| Compound | Space group | Theory | Result |
|---|---|---|---|
| Mo₂Sb₃ | C2/m, No. 12 | r2SCAN | mean distance from Mo to its 8 nearest neighbours 2.811 Å |
| V4Cr4Mo | Cm | r2SCAN | mean distance from Mo to its 8 nearest neighbours 2.554 Å; mean distance from Cr to its 8 nearest neighbours 2.518 Å |